Simulation summary

TiRu₂Cu (P4/mmm) was studied in PET-MAD-S 1.6 (machine-learned potential), where its elastic modulus C44 equals 67.69 GPa, its Poisson's ratio (Voigt–Reuss–Hill average) equals 0.365, its longitudinal acoustic velocity (polycrystalline average) equals 5.300 km/s, its transverse elastic wave velocity in the polycrystal equals 2.440 km/s and its Debye temperature from elastic wave velocities equals 342.1 K. Within SevenNet-0 (machine-learned potential), TiWN (P3m1) is found to have an elastic modulus C44 of 96.68 GPa, a Poisson's ratio (Voigt–Reuss–Hill average) of 0.336, a longitudinal acoustic velocity (polycrystalline average) of 6.095 km/s, a transverse elastic wave velocity in the polycrystal of 3.031 km/s and a Debye temperature from elastic wave velocities of 442.9 K. Within PET-OMat-S (machine-learned potential), Nb3Co3Ge2Si (P-62m) is found to have an elastic modulus C44 of 120.0 GPa. ordered ZnSe₀.₅Te₀.₅ (P4̄m2) was studied in PET-OMAD-S (machine-learned potential), where its elastic modulus C44 equals 33.28 GPa, its Poisson's ratio (Voigt–Reuss–Hill average) equals 0.301, its longitudinal acoustic velocity (polycrystalline average) equals 3.995 km/s, its transverse elastic wave velocity in the polycrystal equals 2.132 km/s and its Debye temperature from elastic wave velocities equals 242.1 K. Sr₂AgAuAs₂ (P6̄m2) was studied in PET-OMat-S (machine-learned potential), where its elastic modulus C44 equals 23.96 GPa. Within PET-MAD-S 1.6 (machine-learned potential), HfNbCN (P4/mmm) is found to have an elastic modulus C44 of 103.2 GPa. Within MACE-MPA-0 (machine-learned potential), LiBiTi₂O₆ (P4/mmm) is found to have an elastic modulus C44 of 60.98 GPa, a Poisson's ratio (Voigt–Reuss–Hill average) of 0.308, a longitudinal acoustic velocity (polycrystalline average) of 6.824 km/s, a transverse elastic wave velocity in the polycrystal of 3.593 km/s and a Debye temperature from elastic wave velocities of 525.6 K. Within PBE, K₂TlIn (F4̄3m) is found to have an elastic modulus C44 of 6.03 GPa, a Poisson's ratio (Voigt–Reuss–Hill average) of 0.315, a longitudinal acoustic velocity (polycrystalline average) of 2.122 km/s, a transverse elastic wave velocity in the polycrystal of 1.103 km/s and a Debye temperature from elastic wave velocities of 112.9 K. Y₂Lu₅GaN₈ (P4/mmm) was studied in PBEsol, where its elastic modulus C44 equals 131.8 GPa, its Poisson's ratio (Voigt–Reuss–Hill average) equals 0.200, its longitudinal acoustic velocity (polycrystalline average) equals 6.027 km/s, its transverse elastic wave velocity in the polycrystal equals 3.692 km/s and its Debye temperature from elastic wave velocities equals 515.7 K. Co3Ni2Si10 (R-3m) was studied in MACE-MPA-0 (machine-learned potential), where its elastic modulus C44 equals 56.23 GPa. NiCu2Be (P4/mmm) was studied in MACE-MPA-0 (machine-learned potential), where its elastic modulus C44 equals 103.3 GPa and its Poisson's ratio (Voigt–Reuss–Hill average) equals 0.315. Within LDA, CuAu-ordered In₀.₅Ga₀.₅Sb (remark: doubtful) is found to have an elastic modulus C44 of 33.78 GPa, a Poisson's ratio (Voigt–Reuss–Hill average) of 0.289, a hardness (Vickers, empirical estimate) of 3.736 GPa, a longitudinal acoustic velocity (polycrystalline average) of 3.799 km/s, a transverse elastic wave velocity in the polycrystal of 2.068 km/s and a Debye temperature from elastic wave velocities of 219.3 K. MgZnSi₂O₆ (R3) was studied in MACE-MPA-0 (machine-learned potential), where its elastic modulus C44 equals 55.96 GPa, its Poisson's ratio (Voigt–Reuss–Hill average) equals 0.285, its longitudinal acoustic velocity (polycrystalline average) equals 8.254 km/s, its transverse elastic wave velocity in the polycrystal equals 4.524 km/s and its Debye temperature from elastic wave velocities equals 717.2 K. TiSiC₂ (P3m1) was studied in MACE-MPA-0 (machine-learned potential), where its elastic modulus C44 equals 47.79 GPa, its Poisson's ratio (Voigt–Reuss–Hill average) equals 0.330, its longitudinal acoustic velocity (polycrystalline average) equals 8.360 km/s, its transverse elastic wave velocity in the polycrystal equals 4.209 km/s and its Debye temperature from elastic wave velocities equals 616.5 K. Co₂AgAl (P6̄m2) was studied in SevenNet-0 (machine-learned potential), where its elastic modulus C44 equals 47.58 GPa, its Poisson's ratio (Voigt–Reuss–Hill average) equals 0.331, its longitudinal acoustic velocity (polycrystalline average) equals 4.745 km/s, its transverse elastic wave velocity in the polycrystal equals 2.385 km/s and its Debye temperature from elastic wave velocities equals 335.6 K. CuPt-ordered In2PAs (R3m) was studied in PET-OMat-S (machine-learned potential), where its elastic modulus C44 equals 25.08 GPa, its Poisson's ratio (Voigt–Reuss–Hill average) equals 0.270, its hardness (Vickers, empirical estimate) equals 4.322 GPa, its longitudinal acoustic velocity (polycrystalline average) equals 4.277 km/s, its transverse elastic wave velocity in the polycrystal equals 2.400 km/s and its Debye temperature from elastic wave velocities equals 261.8 K.